Calculated properties

Task: estimate the r²SCAN result for Sc3IrCu2 [P-3m1].
Answer: elongation of the equilibrium crystal shape 1, Wulff shape flatness 1, ⟨γ⟩_Wulff 1.53 J/m², energy of formation of a 5 nm nanocrystal -0.386 eV atom⁻¹ and Wadell sphericity of the Wulff polyhedron 0.94

Q: What does r2SCAN+rVV10 give for As1 S1 Th1 [No. 129]?
A: The elongation of the equilibrium crystal shape is 1, the Wulff shape flatness is 1.24, the area fraction of the dominant facet family in the Wulff shape is 39 %, the ⟨γ⟩_Wulff is 0.971 J/m², the energy of formation of a 5 nm nanocrystal is -1.613 eV atom⁻¹ and the Wadell sphericity of the Wulff polyhedron is 0.92.

Task: estimate the r²SCAN result for Ni9O10 [P-1].
Answer: elongation of the equilibrium crystal shape 1.02, Wulff shape flatness 1.09, area fraction of the dominant facet family in the Wulff shape 35 %, ⟨γ⟩_Wulff 1.09 J/m², energy of formation of a 5 nm nanocrystal -1.034 eV atom⁻¹ and Wadell sphericity of the Wulff polyhedron 0.82

Q: What does r²SCAN give for Pd1 Si1 Ti1 [No. 62]?
A: The elongation of the equilibrium crystal shape is 1.06, the Wulff shape flatness is 1.01, the area fraction of the dominant facet family in the Wulff shape is 30 %, the ⟨γ⟩_Wulff is 2.04 J/m², the energy of formation of a 5 nm nanocrystal is -0.632 eV atom⁻¹ and the Wadell sphericity of the Wulff polyhedron is 0.95.